Computed values

The etch step (*Ge)2Ge(OH)2 + H2O(g) → (*Ge)Ge(OH)3 + *GeH (H2O breaking the Ge-Ge back bond; once the site has reacted with 1 H2O) on Si0.5Ge0.5(100)-(2×1), with one H on each dimer atom (1.22 nm² cell) was studied in transition-state theory on r2SCAN+rVV10 (remark: this method missed its lab check on barriers; one random arrangement of the alloy), where its log10 of the rate of passing over the activation barrier in s⁻¹ per available site, gas reactant at 1 Torr, 25 °C equals -13.9, its log10 of the rate of passing over the activation barrier in s⁻¹ per available site, gas reactant at 1 Torr, 250 °C equals -6.9, its log10 of the rate of passing over the activation barrier in s⁻¹ per available site, gas reactant at 1 Torr, 600 °C equals -3.0, its log10 of the first-order rate constant in s⁻¹ for reaction of the adsorbed reactant at 25 °C equals -10.6, its log10 of the first-order rate constant in s⁻¹ for reaction of the adsorbed reactant at 250 °C equals -0.5 and its log10 of the first-order rate constant in s⁻¹ for reaction of the adsorbed reactant at 600 °C equals 4.9.

Within ωB97M-V/SMD//B3LYP-D4, the attack of HF2⁻ on Si(OH)3-CH2CH2SiH3 (a cluster representing SiC or SiCO) with Si–C cleavage in water (microsolvated by 3 additional H2O, c(etchant) = 1 mol/L, direct path without an adduct) (remark: this method missed its lab check) is found to have a complexation free energy at 25 °C (reactant complex minus separated reactants) of 8.9 kJ/mol, a Gibbs energy of the transition state relative to the separated reactants (Si-F forms, Si-C breaks and H transfer, 25 °C) of 157.8 kJ/mol and a product-complex free energy at 25 °C, referenced to the free reactants of -95.8 kJ/mol.

A free-standing 1.17 nm thick (110) film of Ta (Im-3m) (5 atomic layers, with 6.5 Cl atoms/nm² adsorbed in an ordered layer on the top face, 300 K, current along [1-1-1]) was studied in r2SCAN (remark: not checked against measurements), where its conductance per unit width in the ballistic limit equals 16.4 G₀/nm, its conductance per unit cross-section in the ballistic limit equals 1.09 ×10¹⁵ S/m², its (G_bal/A)/(G_bal/A)_bulk equals 0.638, its σ/σ_bulk (same constant τ) equals 0.425 and its ballistic conductance normalized to the clean-film value in the same crystallographic direction equals 0.885.

Within PBEsol, an (010)-oriented 180° domain boundary in polar orthorhombic ZrO2, space group Pca2_1 (with the tetragonal pattern reversed and the polar layers in register, which is locally Pbca, strained across the polar axis by 0% along a and -1.5% along b) (remark: not checked against measurements) is found to have a ΔP across the wall (O staying in its cation tetrahedron) of 114.6 μC/cm².

a two-atom system of uncharged Be and Sr in free space (ΔE = E_pair − ΣE_atom, lowest electronic state identified) was studied in scalar-relativistic r2SCAN (remark: not checked against measurements), where its two-body interaction energy at 0.1 Å separation equals 10495.7 eV, its two-body interaction energy at 0.125 Å separation equals 7256.1 eV, its two-body interaction energy at 0.15 Å separation equals 5243.4 eV, its two-body interaction energy at 0.2 Å separation equals 3027.7 eV, its two-body interaction energy at 0.25 Å separation equals 1946.9 eV and its two-body interaction energy at 0.3 Å separation equals 1346.9 eV.

An O atom (neighbours Ga at 1.82 Å (which has 4 O), Ga at 1.83 Å (4 O), Ga at 2.19 Å (5 O); 2.4 Å from the defect) at interstitial H (charge -1; as H on metal; nearest metals Ga at 1.6 Å, Ga at 2.2 Å, Ga at 3.0 Å, Zn at 3.1 Å and Zn at 3.3 Å) in amorphous Ga-Zn oxide (Ga:Zn = 1:1) was studied in HSE06 on r2SCAN geometries (remark: such values missed their lab check; a learned potential made the glass; usually not the lowest form at this charge), where its ¹⁷O QCC (C_Q) equals 4.97 MHz and its EFG asymmetry parameter η equals 0.86.

cyclopentadiene adsorbed on Ru(10-11) was studied in rev-vdW-DF2 (remark: some starts fell apart, so it may be short-lived), where its d(C_ads–Ru_surf), shortest equals 2.14 Å, its d(H_ads–Ru_surf), shortest equals 1.96 Å, its max. C-C bond length (adsorbate) equals 1.52 Å and its carbon–hydrogen bond length in the adsorbate equals 1.15 Å.

Within scalar-relativistic CCSD(T), a two-atom system of uncharged P and Ag in free space (lowest-energy electronic solution found, head-on encounter, energy as ECM) (remark: not checked against measurements) is found to have a minimum internuclear distance at a collision energy of 1000 eV of 0.546 Å and a minimum internuclear distance at a collision energy of 3000 eV of 0.3723 Å.